Computed values

[rVV10] Hf₈Ru₂CoRh in I4/mmm: net magnetization = 0.05 Bohr magnetons per atom
[r2SCAN] La4Pd2Ag5 in P2/m, (100) surface, 14.8 Å film: surface energy per unit area = 0.88 J/m2
[PBEsol] Zr₂TiCo₃Cu₆ in Fmmm: bulk elastic modulus = 174 GPa
[r2SCAN] Hf₅C₄N in C2/m, substitutional molybdenum impurity at the hafnium site (MoHf) (site 1 of 3), 1 in 15: substitutional energy = 3.07 eV
[vdW-DF3-opt2] Sc₃Se(001) slab in Cmcm, 8.5 Å film: electronic density of states near the Fermi level (within about 0.2 eV) = 1.338 states/eV per atom
[PBEsol] Cr4VTe8 in P-3m1, Sn substituting for Cr (8-fold site), 1 in 8: electronic density of states near the Fermi level (within about 0.4 eV) = 0.578 states/eV per atom, spin polarisation of the electronic states near the Fermi level = 58.93 %, net spin magnetic moment per cell = 22.84 μB, max. atomic spin moment ms = 2.933 μB
[HISS] La₂CoPt₃Ge₄ in C222, substitutional rhodium impurity at the platinum site (RhPt) (4-fold site), 1 in 9: electronic density of states near the Fermi level (within about 0.4 eV) = 0.365 states/eV per atom, spin polarisation of the electronic states near the Fermi level = -2.75 %, net spin magnetic moment per cell = 5.832 μB, max. atomic spin moment ms = 1.917 μB
[PBEsol] TaCo₄Cu in F4̄3m, neutral cobalt-site vacancy (VCo), 24-atom cell: electronic density of states near the Fermi level (within about 0.4 eV) = 1.203 states/eV per atom, spin polarisation of the electronic states near the Fermi level = -41.31 %, net spin magnetic moment per cell = 11.41 μB, max. atomic spin moment ms = 0.909 μB
[PBEsol] antarcticite (CaH₁₂O₆Cl₂), neutral native hydrogen interstitial (Hᵢ), 42-atom cell (remark: doubtful: the cell's symmetry or starting geometry may have kept it from a lower structure): calculated widest gap in the density of states around EF = 4.731 eV, calculated E_gap (HOMO-LUMO) = 0.000 eV
[r2SCAN] Ta4Nb3N7 in P-6m2, C substituting for N (site 4 of 4), 3.57% C (remark: doubtful): net spin magnetic moment per cell = 0.124 μB, max. atomic spin moment ms = 0.007 μB
[GW (G0W0 from PBE)] ordered ZnS₀.₈₇₅Se₀.₁₂₅ in P4̄m2, substitutional mercury impurity at the zinc site (HgZn) (site 3 of 4), 12.5% Hg: calculated widest gap in the density of states around EF = 2.131 eV, calculated E_gap (HOMO-LUMO) = 2.131 eV
[HSE06] CaPS3, Ge substituting for P in a sheet, 1 in 6 (remark: doubtful: the cell's symmetry or starting geometry may have kept it from a lower structure): ionization potential (IP) = 7.40 eV
[r2SCAN] Hf₄InN₃ in P6₃/mmc, substitutional phosphorus impurity at the nitrogen site (PN) (site 2 of 2), 1 in 18: electronic density of states near the Fermi level (within about 0.4 eV) = 0.236 states/eV per atom
[r2SCANh] double perovskite barium indium tantalate, substitutional calcium impurity at the barium site (CaBa), 12.5% Ca: calculated widest gap in the density of states around EF = 5.585 eV, calculated E_gap (HOMO-LUMO) = 5.585 eV
[r2SCAN] Ra₂TeH₂ in I4/mmm: Voigt–Reuss–Hill shear modulus = 16.47 GPa, aggregate Young's modulus Y (VRH) = 41.71 GPa, elastic constant C11 = 64.08 GPa, elastic constant C12 = 12.78 GPa, elastic constant C13 = 18.65 GPa, elastic constant C33 = 42.51 GPa
[r2SCAN] Sc₃GeN(100) slab in P4/mbm, 9.1 Å film: ⟨dNN⟩ = 2.282 Å, vertical distance between the film's topmost and bottommost nuclei = 8.464 Å, shortest interatomic distance d_min = 2.040 Å